Simulation summary

formula & symmetry & case & theory & remark & result \\
\hline
Si$_{2}$Cl$_{6}$ on Si-terminated hexagonal MoSi$_{2}$(10-11) & - & - & rev-vdW-DF2 & - & zero-point energy change on adsorption 0.02 eV; net Bader charge on the adsorbate -0.07 e; work function change on adsorption (one adsorbate per 1.07 nm²) -0.12 eV; highest harmonic wavenumber of the adsorbate 588 cm-1 \\
monoclinic ZrO2 & P21/c & Sb on Zr's site, charge +1 & HSE06 (partly with r2SCAN force constants) + T-matrix & not checked against measurements; the defect's scattering is probably a little low; a weak resonance can come from the cell's size; the host's anharmonic force constants fit less well than usual & resonant phonon-scattering frequency 2.2 THz \\
amorphous Si3N4 with 4.3 NH2 and 4.3 NH per nm² & - & Mo(CO)6 adsorbed on a full inhibitor layer of acetic acid (bound by AcOH + NH2* → C2H3O2* + NH3; 4.3 per nm²), 1.16 nm² cell, gas at 10 Pa & transition-state theory on ωB97M-V//r2SCAN+rVV10 & not checked against measurements; one patch of a glass that a learned potential made; the slab has a lower form; with estimated vibrations & log10 of the equilibrium fractional coverage by the intact molecule, ignoring reactions (250 °C) -6.8 \\
Fe & Im-3m & in shear on (001) along [100], other stresses relaxed & GGA-PBEsol & - & stiffness of the softest long-wavelength acoustic wave (at 17.5% shear strain) 8.3 GPa \\
one Zr atom on free-standing monolayer 1T-SnS2 with one S vacancy in the upper face & - & - & RPBE on r2SCAN+rVV10 geometries & the same calculation in r2SCAN+rVV10 missed its lab check; a lower state that displaces an atom of the sheet isn't counted & binding energy (at its deepest site, against the free atom, positive if bound) 8.71 eV; energy relative to an adatom on the pristine sheet (at its deepest site) -2.73 eV \\
3C-CSi & - & C vacancy, 3C polytype, charge +1, spin 1/2, about Cs symmetry, nucleus: Si with 3 C at 1.86 to 1.90 Å, 3.04 Å from the atom with the most spin & r2SCAN on HSE06 geometries & - & net spin on the atom (in its Voronoi cell) 0.145 electrons \\
monoclinic HfO$_{2}$ & - & Ti interstitial, charge -1, spin 1/2, about C1 symmetry, nucleus: Hf with 7 O at 2.10 to 2.28 Å and 1 Ti at 2.58 Å, 2.58 Å from the atom with the most spin & HSE & hardly checked against measurements for such a metal; the orbital term is left out, and may be large; the isotropic part lacks core polarization & principal ¹⁷⁷Hf hyperfine value (smallest in size) 67.2 MHz; principal ¹⁷⁷Hf hyperfine value (middle in size) 73.3 MHz; principal ¹⁷⁷Hf hyperfine value (largest in size) 105 MHz \\
single N adatom on uncoated AlN(10-10) & - & - & transition-state theory on HSE06//r2SCAN+rVV10 with r2SCAN+rVV10's prefactor & the same calculation in r2SCAN+rVV10 missed its lab check on barriers; assumes that the spin changes freely along the path & rate per path of hopping in the easiest direction (25 °C) 4.2e-18 s⁻¹; rate per path of hopping in the easiest direction (100 °C) 6.1e-12 s⁻¹; rate per path of hopping in the easiest direction (250 °C) 6.6e-05 s⁻¹; rate per path of hopping in the easiest direction (400 °C) 0.54 s⁻¹ \\
an O vacancy near the interface of amorphous HfO2 on amorphous Al2O3 & - & 0.9 Å into the amorphous HfO2 from interface 1, total charge 0, reaction: among the atoms of the O vacancy + H2, a step that breaks Hf-H, Hf-H and Al-H and forms Hf-H, Hf-H and Al-H & r²SCAN & one path at one site in one model; a more direct path may be much lower; not checked against measurements & energy of the transition state relative to the neutral site alone and H2 in the gas 0.91 eV \\
the gas-phase reaction SnMe3(nBu) → SnHMe3 + C4H8 & - & C4H8: 1-butene & r2SCAN-D4//PBE0-D3(BJ) & not checked against measurements & activation enthalpy at 298 K (one step) 288.7 kJ/mol \\
amorphous SiO2 with 4.1 OH per nm² & - & Mo(CO)6 adsorbed on a full inhibitor layer of 1,2,4-triazole (bound by triazole + OH* → C2H2N3* + H2O; 3.4 per nm²), less one molecule per cell,, 1.45 nm² cell & transition-state theory on ωB97M-V//r2SCAN+rVV10 & not checked against measurements; one patch of a glass that a learned potential made; the slab has a lower form; with estimated vibrations & Arrhenius activation energy of molecular desorption (250 °C) 0.63 eV; log10 of the rate constant of molecular desorption in s⁻¹ (150 °C) 8.8; log10 of the rate constant of molecular desorption in s⁻¹ (250 °C) 10.3; log10 of the rate constant of molecular desorption in s⁻¹ (350 °C) 11.3 \\
Cu$_{2}$O(100) with 5.6 bridging OH/nm² (model of native copper oxide) & - & reaction [C2H3O2]* + Ru(tmm)(CO)3 → [C2H3O2]Ru(tmm)(CO)2* + CO (Ru(tmm)(CO)3 = tricarbonyl(trimethylenemethane)ruthenium) at a full inhibitor layer of acetic acid (bound by AcOH + OH* → C2H3O2* + H2O; 5.6 per nm²), 1.43 nm² cell & rev-vdW-DF2//r2SCAN+rVV10 & not checked against measurements; the separated products may be too high & reaction energy (from the separated reactants to the separated products) 1.16 eV \\
low-density amorphous InGaZnO$_{4}$ (5.24 g/cm³) & - & O atom (bonded to 2 In and 2 Zn at 2.02 to 2.12 Å), defect-free, quenched sample 7 & r2SCAN with semicore states & such values missed their lab check; a learned potential made the glass & quadrupole coupling C_Q of ¹⁷O 1.68 MHz \\
the reaction AlF2I* → AlF2* + I* on Al-terminated Al3Ti(110) & - & - & r2SCAN+rVV10//rev-vdW-DF2 & this method puts whole depositions too far uphill & reaction energy (each species adsorbed separately) 0.29 eV \\
an isolated pair of neutral Pd and Cd atoms & - & lowest electronic state found, head-on collision, by centre-of-mass energy & scalar-relativistic r2SCAN & not checked against measurements & distance of closest approach (at 1000 eV) 0.705 Å; distance of closest approach (at 3000 eV) 0.509 Å \\
Nb2 cluster on Ru(0001) & - & lowest form found, unreacted with the surface & GGA-PBEsol & the same calculation in r2SCAN+rVV10 missed its lab check & binding energy per atom against isolated adatoms (positive if bound) -0.08 eV; energy to detach one atom as an isolated adatom -0.17 eV; energy per atom relative to the bulk metal 0.14 eV \\
amorphous TiO2 surface model with OH at 4.1 nm⁻² and a bound Mo(CO)5 species produced from Mo(CO)6 with loss of CO & - & reaction Mo(CO)5* + H2 → Mo(CO)5(H2) (which leaves the surface), surface cell area 1.46 nm² & r2SCAN+rVV10 & one patch of a glass that a learned potential made & Mo-H distance at the transition state (a bond that the reaction forms) 2.65 Å; Mo-O distance at the transition state (a bond that the reaction breaks) 3.02 Å; lower bound on the transition state's imaginary frequency 171 cm-1; zero-point correction to the transition-state energy (relative to the separated reactants) 0.07 eV \\
Cl⁻ formation from gaseous IrHCl$_{2}$ by electron-induced ion-pair dissociation, leaving IrHCl⁺ & - & - & B2GP-PLYP-D3(BJ)//ωB97X-D3(BJ) & not checked against measurements & thermochemical threshold energy at 0 K 9.30 eV \\
fluorine–iodine neutral-atom pair in isolation & - & lowest electronic state found, spin-unrestricted & scalar-relativistic r2SCAN & - & expectation value of S² (1.1 Å apart) 0.00; expectation value of S² (1.2 Å apart) 0.00; expectation value of S² (1.3 Å apart) 0.00; expectation value of S² (1.4 Å apart) 0.00; expectation value of S² (1.5 Å apart) 0.00; expectation value of S² (1.6 Å apart) 0.00 \\
AlRu & Pm-3m & Sn-for-Al substitution & PBEsol + defect scattering theory & not checked against measurements & residual resistivity in the dilute limit 0.262 μΩ cm per at.% \\
Ga-Zn-O in the amorphous phase (Ga:Zn at. ratio 1:1) & - & Zn atom (bonded to 4 O; 2.65 Å from the defect) at an O vacancy holding one H (charge +1; as H on metal; the missing O was bonded to 1 Ga and 3 Zn; nearest metals Zn at 1.7 Å, Zn at 1.8 Å, Zn at 2.6 Å, Ga at 3.2 Å and Ga at 3.2 Å) & r²SCAN & such values missed their lab check; a learned potential made the glass; includes a lasting rearrangement of the glass & quadrupole coupling C_Q of ⁶⁷Zn 28.5 MHz; field-gradient asymmetry η 0.73 \\
tetragonal HfO$_{2}$:Ti (P42/nmc, Ti at 6.25% of cations) & - & clamped to the polar phase's (111) plane at +2% biaxial strain, in its own lowest orientation, one quasi-random Hf30Ti2O64 cell & r2SCAN+rVV10 & the tetragonal cell is distorted, and is tetragonal only on average & density 10.113 g/cm³; effective polar phonon frequency 214 cm-1 \\
aluminum–cadmium neutral-atom pair in isolation & - & lowest electronic state found, relative to the separate atoms & scalar-relativistic CCSD(T) & not checked against measurements & interaction energy (0.5 Å apart) 1181.4 eV; interaction energy (0.6 Å apart) 678.1 eV; interaction energy (0.7 Å apart) 417.5 eV; interaction energy (0.8 Å apart) 268.7 eV; interaction energy (0.9 Å apart) 168.9 eV; interaction energy (1 Å apart) 105.6 eV \\
gaseous SiH3(OtBu)⁺ & - & doublet, cation of: (tert-butoxy)silane & ωB97X-D3(BJ) & - & zero-point energy 4.076 eV \\
gas-phase dissociative ionization e⁻ + EtPO3H2 → CH2P(O)(OH)2 + CH3⁺ + 2 e⁻ & - & parent molecule: ethylphosphonic acid & PBE0-D3(BJ)//ωB97X-D3(BJ) & not checked against measurements & thermochemical threshold energy at 0 K 13.77 eV \\
Si & Fd-3m & cleavage fracture along a (111) sheet of Li_i defects, 1.95 Li per nm² or 1 per 4 primitive cells of the plane, neutral cell, cut between atomic planes 2.36 Å apart & r²SCAN & not checked against measurements & change in the rigid work of separation per Li atom (from the pure crystal's) -1.07 eV; peak traction (in rigid separation) 18.0 GPa; relative change in the peak traction (from the pure crystal's) -19.1 % \\
bare W(110) & - & reaction HfCp2Me2 → Hf(C5H5)2Me* + Me* (HfCp2Me2 = bis(cyclopentadienyl)dimethylhafnium) at a full inhibitor layer of butylphosphonic acid (bound by BuPO3H2 → PC4H10O3* + ½ H2; 5.4 per nm²), less one molecule per cell,, 1.48 nm² cell & rev-vdW-DF2//r2SCAN+rVV10 & not checked against measurements; from a constrained structure, not a true saddle; its electronic state is in doubt; the inhibitors move aside, over an unknown barrier; the reference layer relaxed to a lower form & activation barrier (from the adsorbed state) 6.21 eV \\
wurtzite AlN with 50% In on the cation sublattice & - & stress-free, one quasi-random Al24In24N48 cell & r2SCAN+rVV10 & - & density 5.548 g/cm³; effective polar phonon frequency (perpendicular to c) 549 cm-1; effective polar phonon frequency (along c) 514 cm-1 \\
In$_{2}$O$_{3}$:Nb (Ia-3, [Nb] = 9.5×10²⁰ cm⁻³, 3.12% of In sites) & - & periodic array of neutral dopants, site beside 6 O, at the undoped r2SCAN lattice, site symmetry 2, no spin-orbit coupling & r²SCAN & not checked against measurements & computed band gap of the undoped host 1.647 eV \\
gaseous Ta(NEt)(OtBu)3 & - & - & PBE0-D3(BJ) & - & dipole moment 1.08 D; HOMO energy -6.73 eV; computed HOMO-LUMO gap 6.44 eV; zero-point energy 1176.0 kJ/mol; standard entropy at 298 K 733 J/(mol K); harmonic wavenumber of the strongest infrared band 1021 cm-1 \\
Si dangling bond back-bonded to one Ge, one O and one Si near the interface of HfO$_{2}$/SiO$_{2}$ on Si$_{0.75}$Ge$_{0.25}$(001) pseudomorphically strained to Si & - & 0.6 Å into the Si0.75Ge0.25 from interface 1, the upper (001) face of Si0.75Ge0.25 against SiO2, total charge 0, reaction: Si• + H2S → Si-SH + H & HSE & one path at one site in one model; the released atom ends up bonded, not free; an end point may not be fully relaxed; more than one step, with one saddle converged; the path dips below its end; not checked against measurements & reverse barrier 0.33 eV \\
CH2C(OH)CHCO adsorbed on Rh(111) & - & - & detailed balance with unit sticking on RPBE//rev-vdW-DF2 & the same calculation in rev-vdW-DF2 missed its lab check on binding energies & log10 of the desorption rate constant in s⁻¹ (200 °C) 6.1; log10 of the desorption rate constant in s⁻¹ (300 °C) 8.5; log10 of the desorption rate constant in s⁻¹ (400 °C) 10.1 \\